DFT results

Formula, Space group, Method, Remark, Result
Mg4Sc4ZnAg, Cmmm, DFT (PBEsol), doubtful: it relaxed to a cell whose proportions differ from the given one's by over 8%; without LO-TO splitting, highest-frequency Γ mode without LO–TO splitting 250 cm⁻¹
BaCaOS, P63mc, HISS+SOC, -, calculated Eg^dir 5.023 eV